At the rev-vdW-DF2 level, the reaction Al(C2H5)3* → Al(C2H5)2* + C2H5* on Al/Ni-terminated NiAl(110) shows a transition-state Al–C bond length for the bond being broken of 3.17 Å, a rigid-slab imaginary frequency at the first-order saddle point, given as a positive number of 55 1/cm, a q$_{ads}$(TS), net Bader charge of 0.15 e and a ZPE difference between transition state and initial state of -0.03 eV.